Simulation summary

KAgCl2 [P-4m2] was studied in DFT-PBEsol (remark: doubtful: the gap is so narrow that the bands may be crossed or inverted), where its calculated band gap equals 0.14 eV.
L12 VPt3 (+1.5% uniaxial strain along [001]) was studied in DFT-r2SCAN, where its calculated band gap equals 0.00 eV.
Within DFT-r2SCAN, MnTe [Cmc2_1, No. 36] (+2.4% uniaxial strain along [100], other dimensions held) is found to have a calculated band gap of 2.09 eV. When unstrained MnTe (hexagonal, P63/mmc) is measured, the optical gap is 1.35 eV (80 K, optical absorption).
Ba2HfS4 [I4/mmm, No. 139] (-0.75% biaxial strain in the (001) plane) was studied in DFT-HSE06, where its calculated band gap equals 1.45 eV.
Within mBEEF, ordered Ba0.75Ca0.25Te [Cmmm, No. 65] (+2% biaxial strain in the (001) plane) is found to have a calculated band gap of 2.26 eV.
Within HISS+SOC, WPtS2Se2 [C2/m, No. 12] is found to have a calculated band gap of 0.00 eV.
GaBAs2 [P3m1, No. 156] (+2.4% biaxial strain in the (0001) plane) was studied in SCAN, where its calculated band gap equals 0.21 eV.
Within r2SCAN+SOC, W5Mo [P4/mmm] is found to have a calculated band gap of 0.00 eV.